First-principles data

chromium–indium neutral-atom pair in isolation, lowest state found, head-on (180° c.m. scattering), c.m. energies / scalar-relativistic MP2 (remark: not checked against measurements; less sure, as one determinant describes the pair poorly) / r_min at 100 eV: 1.101 Å
an isolated pair of neutral Nb and Lu atoms, lowest electronic state found, head-on collision, by centre-of-mass energy / scalar-relativistic Hartree-Fock (remark: not checked against measurements) / r_min at 3000 eV: 0.516 Å